Simulation summary

GAM predicts that a neutral Sb-on-Cd antisite in Ca2CdSbBi [Cmc21] (30-atom cell) has a calculated gap between the highest occupied and lowest unoccupied levels of 0.000 eV.
PBEsol gives a neutral missing Pd atom (next to 2 Fe and 10 Pd) in Pd7Fe [No. 139] (32-atom cell, Fe-rich) an E_form of 1.55 eV.
PBEsol gives a (001)-oriented Ir2Fe surface [No. 12] (12.1 Å film) (remark: not the ground state) a surface energy σ of 3.16 J/m^2.
PBEsol gives the (10-11) surface of Ca5Pb3 [P63/mcm] (13.0 Å film) a calculated Eg of 0.00 eV.